| compound | space group | case | functional | remark | result |
|---|---|---|---|---|---|
| Mn3Fe3Ni4 | P4/mmm, tetragonal | (110)-oriented surface, 5.2 Å thick layer | HISS | doubtful: it includes the strain energy of another functional's geometry | surface formation energy 0.34 J/m² |
| W3MoSe3Te5 | P3m1, trigonal | substitutional Sb on the W site (next to 6 Se), 1 in every 9 substituted | DFT (r2SCAN) | - | computed HOMO-LUMO gap 0.000 eV |
| FeTi2Si2 | C2/m, monoclinic | (010)-oriented surface, 7.5 Å thick layer | DFT (r2SCAN) | - | N(E) within ~0.2 eV of EF 0.617 states/eV per atom; spin polarization near the Fermi level -9.52 %; maximum local spin moment 2.455 Bohr magnetons |
| chalcopyrite ZnGeP2 | I-42d | Bi substituting for Ge, 1 in 16 | hybrid DFT (HSE06) | doubtful: it includes the strain energy of another functional's geometry | substitution energy E_sub 2.32 eV |
| In2AsBi | I-42d, tetragonal | (110)-oriented surface, 4.6 Å thick layer | sX-LDA | - | computed bandgap energy 1.37 eV |
| Sr3Cu2Ga7 | C2/m, monoclinic | - | DFT (r2SCAN) | - | cell parameter a 9.813 Å; lattice constant b 5.669 Å; unit-cell edge length c 9.269 Å |
| Na5InO4 | Pmmn, orthorhombic | substitutional F on the O site (site 1 of 2), 1 in every 16 substituted | SevenNet-0 (machine-learned potential) | - | substitution energy E_sub -1.67 eV |
| BaMgS2 | Pnma | (100) surface, 7.1 Å film | DFT (PBEsol) | - | E_vac − E_CBM 3.61 eV |
| Zr6AuGa | Pm-3, cubic | - | DFT (PBEsol) | - | N(E) within ~0.4 eV of EF 0.884 states/eV per atom |
| Ca3Cu3AsPSb | P-62c, hexagonal | - | DFT (r2SCAN) | - | mixing energy relative to Ca3Cu3As2Sb and Ca3Cu3P2Sb in the P-62m structure 1.064 meV/atom |
| Cu4In3GaO8 | P2/m | Cl substituting for O (site 3 of 4), 1 in 16 | DFT (r2SCAN) | - | substitution energy E_sub 3.26 eV |
| Zr2Zn3In3 | Pmmm, orthorhombic | - | DFT (r2SCAN) | - | N(E) within ~0.4 eV of EF 0.270 states/eV per atom |
| BaMg2P2O8 | P-3 | - | DFT (PBEsol) | doubtful | hole effective mass mh* harmonically averaged over directions 5.967 m_0 |
| IrRhNi2 | I-4m2 | Au substituting for Ir, 1 in 9 | hybrid DFT (HSE06) | - | N(E) within ~0.4 eV of EF 0.766 states/eV per atom |
| Cs2BaSn2S4 | C2/m, monoclinic | (010)-oriented surface, 6.2 Å thick layer | hybrid DFT (HSE06) | - | E_vac − E_CBM 2.19 eV |
| ditantalum nitride (Ta2N) | P-31m, trigonal | substitutional Ge on the Ta site, 1 in every 18 substituted | hybrid DFT (HSE06) | - | substitution energy E_sub 3.44 eV |